Calculated properties

Formula & Space group & Case & Functional & Remark & Result \\
\hline
Sn4SSe2Te & #10 & - & r2SCAN & - & D_calc 5.909 g/cc; average nearest-neighbor distance 2.998 Å; a-axis length 7.417 Å; cell length b 4.288 Å; unit cell dimension c 7.430 Å; β angle of the conventional unit cell 109.5 deg \\
Cu2IrMg & #123 & - & WC & - & average DOS within approximately ±0.2 eV of the Fermi level 0.526 states/eV per atom; average v_F 5.135 10⁵ m/s \\
Al2CaSrSi2O8F2 & #5 & (010) in-plane biaxial strain of -1.5% & PBEsol & without LO-TO splitting & highest phonon wavenumber at q = 0 (without LO–TO splitting) 952 cm⁻¹ \\
Ni2AuGa & Fm-3m & - & PBEsol & - & formation energy -0.21 eV/atom \\